First-principles data

| Formula | Case | Method | Remark | Result |
|---|---|---|---|---|
| amorphous SiO₂ with a surface OH concentration of 4.1 per nm² | reaction O-H* + O-ZnMe* → (O)2Zn* + CH4 (later ligand exchange; following O-H* + ZnMe2 → O-ZnMe* + CH4; the grafted Zn is bonded to one O of the surface), 1.45 nm² cell | transition-state theory on rev-vdW-DF2//r²SCAN+rVV10 | r2SCAN+rVV10 missed its lab check on barriers; may be largely strain; one patch of a glass that a learned potential made | log10(k/s⁻¹) at 100 °C -3.8; log10(k/s⁻¹) at 200 °C -0.5; log10(k/s⁻¹) at 300 °C 1.7; log10(k/s⁻¹) at 400 °C 3.2 |
| InGaZnO₄ in a low-density amorphous state at 4.75 g/cm³ | O atom (bonded to 2 In and 2 Zn; 2.50 Å from the defect) at an O vacancy holding one H (charge +1; as H on metal; the missing O was bonded to 1 In and 3 Zn; nearest metals Zn at 1.9 Å, In at 1.9 Å, Zn at 2.0 Å, Zn at 3.1 Å and Zn at 3.2 Å) | LAK on r²SCAN geometries | such values missed their lab check; a learned potential made the glass | ¹⁷O quadrupolar coupling constant C_Q -2.18 MHz |